Simulation summary

According to PBEsol, the (11-20) surface of NaIrS2 in P-3m1 (9.1 Å film) has an ionization potential of 4.46 eV.